Q: What does WC give for a neutral Si vacancy (site 10 of 13) in GeSi13 (R3m) (42-atom cell) (remark: doubtful)?
A: The total magnetic moment per cell is 0.111 Bohr magnetons and the largest local spin magnetic moment μ_spin is 0.028 Bohr magnetons.

Task: estimate the r2SCAN result for a neutral H_{i} center in HfCo2 (Fd-3m) (simulation box of 24 atoms) (remark: doubtful).
Answer: total magnetic moment per cell 16.25 Bohr magnetons

Q: What does LDA give for a neutral Sn vacancy in Li2SnN2 (P-3m1) (45-atom cell) (remark: doubtful: the moment doesn't fit the electron count, so bands are partly filled on this k-mesh)?
A: The total magnetic moment per cell is 3.44 Bohr magnetons and the largest local spin magnetic moment μ_spin is 0.332 Bohr magnetons.

Q: What does HSEsol give for a Br_{Se} center (next to 3 Hf) in HfZrS2Se2 (P3m1) (1/8 substitution) (remark: doubtful)?
A: The total magnetic moment per cell is 0.499 Bohr magnetons and the largest local spin magnetic moment μ_spin is 0.057 Bohr magnetons.

Task: estimate the LDA result for a neutral v_{Al} center in B3 AlP (simulation box of 32 atoms) (remark: doubtful: the moment doesn't fit the electron count, so bands are partly filled on this k-mesh).
Answer: total magnetic moment per cell 1.882 Bohr magnetons and largest local spin magnetic moment μ_spin 0.136 Bohr magnetons

Q: What does PBE give for a neutral v_{Ti} center (site 2 of 2) in HfZrTi2O8 (I-4) (simulation box of 24 atoms)?
A: The total magnetic moment per cell is 4 Bohr magnetons and the largest local spin magnetic moment μ_spin is 0.631 Bohr magnetons.

Task: estimate the r2SCAN result for a neutral Ge vacancy (next to 1 Ge and 3 Si) in SiGe (R3m) (32-atom cell) (remark: doubtful: the moment doesn't fit the electron count, so bands are partly filled on this k-mesh).
Answer: total magnetic moment per cell 0.517 Bohr magnetons and largest local spin magnetic moment μ_spin 0.034 Bohr magnetons

Task: estimate the LDA result for a neutral Li_{i} center in YAlO3 (Imma) (simulation box of 40 atoms) (remark: doubtful: the moment doesn't fit the electron count, so bands are partly filled on this k-mesh).
Answer: total magnetic moment per cell 0.836 Bohr magnetons and largest local spin magnetic moment μ_spin 0.186 Bohr magnetons

Task: estimate the r2SCAN result for Zn substituting for Ga in ScInGaN3 (P3m1) (1 in 4) (remark: doubtful: the moment doesn't fit the electron count, so bands are partly filled on this k-mesh).
Answer: total magnetic moment per cell 0.535 Bohr magnetons and largest local spin magnetic moment μ_spin 0.086 Bohr magnetons

Task: estimate the PBEsol result for a neutral v_{Ca} center in CaF2 (Fm-3m) (simulation box of 24 atoms).
Answer: total magnetic moment per cell 2 Bohr magnetons and largest local spin magnetic moment μ_spin 0.168 Bohr magnetons

Q: What does PBEsol give for an In_{Cd} center (next to 3 Se and 1 Te) in Cd3Hg3Se2Te4 (P3m1) (1/9 substitution) (remark: doubtful: the moment doesn't fit the electron count, so bands are partly filled on this k-mesh)?
A: The total magnetic moment per cell is 0.555 Bohr magnetons and the largest local spin magnetic moment μ_spin is 0.081 Bohr magnetons.

Task: estimate the PBE+D3(BJ) result for a neutral v_{Hf} center in HfSnS4 (P-3m1) (simulation box of 24 atoms) (remark: doubtful: the moment doesn't fit the electron count, so bands are partly filled on this k-mesh).
Answer: total magnetic moment per cell 1.449 Bohr magnetons and largest local spin magnetic moment μ_spin 0.179 Bohr magnetons